{"formula": "Br2 Cl1 Tl3", "sg": "Immm", "xc": "r2SCAN+rVV10", "mean electron effective mass [electron masses]": 0.34}
{"formula": "rock-salt ScS", "sg": "Fm-3m", "xc": "DFT-r2SCAN", "remark": "metallic, and in good metals electrons carry most of the heat", "electronic thermal conductivity by Wiedemann Franz at 300 K [W/(m K)]": 22, "bulk over shear modulus": 1.82, "longitudinal sound speed [km/s]": 7.16, "transverse sound speed [km/s]": 4.03, "mean sound speed [km/s]": 4.49, "Debye temperature [K]": 513, "minimum lattice thermal conductivity [W/(m K)]": 1.2}
{"formula": "NiFe2Se4", "sg": "Cm", "xc": "DFT-r2SCAN", "mean Bader charge (Ni) [e]": 0.64, "mean Bader charge (Fe) [e]": 1.05, "mean Bader charge (Se) [e]": -0.68}
{"formula": "CaBrCl (calcium bromide chloride)", "sg": "P2₁/m", "xc": "r2SCAN+rVV10", "electrons per atom (filled shells, Br 4p)": 5.7, "band centre from the valence band top (filled shells, Br 4p) [eV]": -1.16, "electrons per atom (filled shells, Cl 3p)": 5.8, "band centre from the valence band top (filled shells, Cl 3p) [eV]": -1.90}
{"formula": "Ga1 La1 Ni1 Rh1 Sb1", "sg": "P4/nmm", "xc": "DFT-r2SCAN", "electrons per atom (filled shells, Sb 5s)": 1.5, "band centre from the Fermi level (filled shells, Sb 5s) [eV]": -10.27, "electrons per atom (filled shells, Sb 5p)": 3.3, "band centre from the Fermi level (filled shells, Sb 5p) [eV]": -3.85}
{"formula": "S2 Y3 Zn1", "sg": "Immm", "xc": "DFT-r2SCAN", "electrons per atom (filled shells, Y 4d)": 2.3, "band centre from the Fermi level (filled shells, Y 4d) [eV]": -2.46, "electrons per atom (filled shells, Zn 3d)": 9.9, "band centre from the Fermi level (filled shells, Zn 3d) [eV]": -7.14, "electrons per atom (filled shells, S 3p)": 4.7, "band centre from the Fermi level (filled shells, S 3p) [eV]": -4.70}
{"formula": "In2 Mg1 O6 Ti1", "sg": "R3", "xc": "DFT-r2SCAN", "electrons per atom (filled shells, In 5s)": 0.5, "band centre from the valence band top (filled shells, In 5s) [eV]": -4.67, "electrons per atom (filled shells, In 5p)": 0.7, "band centre from the valence band top (filled shells, In 5p) [eV]": -3.02, "electrons per atom (filled shells, Ti 3d)": 1.9, "band centre from the valence band top (filled shells, Ti 3d) [eV]": -2.92}
{"formula": "F3 In1 Zn1", "sg": "Pm3̄m", "xc": "DFT-r2SCAN", "energy above hull [meV/atom]": 68, "cohesive energy [eV/atom]": 3.54, "density [g/cm³]": 5.65}
{"formula": "Rb4Ce3US8", "sg": "R-3m", "xc": "r2SCAN+rVV10 shifted to the HSE06 gap", "theoretical onset above band gap [eV]": 0.03, "onset of direct absorption at 10 per μm [eV]": 4.05, "direct absorption at 589 nm [per μm]": 2.6, "efficiency of an ideal solar cell 0.5 μm thick by direct absorption [%]": 29.0}
{"formula": "Au3 Ga4 La2 Sn1", "sg": "P4̄m2", "xc": "DFT-r2SCAN", "states at the Fermi level per eV per atom of its element (La 5d)": 0.62, "states at the Fermi level per eV per atom of its element (La 4f)": 0.097, "states at the Fermi level per eV per atom of its element (Au 5d)": 0.080, "states at the Fermi level per eV per atom of its element (Ga 4s)": 0.044, "states at the Fermi level per eV per atom of its element (Ga 4p)": 0.26, "states at the Fermi level per eV per atom of its element (Sn 5s)": 0.043}
{"formula": "V2RhIr", "sg": "Cmmm", "xc": "DFT-r2SCAN", "shear modulus [GPa]": 121, "Young's modulus [GPa]": 313, "Poisson ratio": 0.29, "density [g/cm³]": 12.1, "hydrostatic bulk modulus [GPa]": 251, "universal anisotropy index": 0.49}
{"formula": "Hf2 Pd1 Pt1 Sn2", "sg": "Pm", "xc": "DFT-r2SCAN", "mean Bader charge (Hf) [e]": 1.76, "mean Bader charge (Pd) [e]": -1.54, "mean Bader charge (Pt) [e]": -1.99, "mean Bader charge (Sn) [e]": 0.00}
{"formula": "vuagnatite (CaAlSiO₄(OH))", "xc": "DFT-r2SCAN", "bulk modulus [GPa]": 146}
{"formula": "BiSe₂ (bismuth diselenide)", "sg": "C2/m", "xc": "r2SCAN shifted to the HSE06 gap + SOC", "refractive index at long wavelengths": 4.24, "electronic permittivity": 18.0, "refractive index at 589 nm": 4.56, "birefringence at long wavelengths": 0.635, "birefringence at 589 nm": 0.455, "onset of direct absorption at 1 per μm [eV]": 0.74}
{"formula": "Zr3RhAu2Zn3", "sg": "P-62m", "xc": "DFT-r2SCAN", "states at the Fermi level per eV per atom of its element (Zr 4d)": 1.07, "states at the Fermi level per eV per atom of its element (Rh 4d)": 0.28, "states at the Fermi level per eV per atom of its element (Au 5d)": 0.10, "states at the Fermi level per eV per atom of its element (Zn 3d)": 0.011}
{"formula": "Cl1 F6 I1 Rb2", "sg": "P1", "xc": "r2SCAN shifted to the HSE06 gap + SOC", "refractive index at long wavelengths": 1.61, "electronic permittivity": 2.60, "refractive index at 589 nm": 1.65, "birefringence at long wavelengths": 0.074, "birefringence at 589 nm": 0.099, "Abbe number": 25}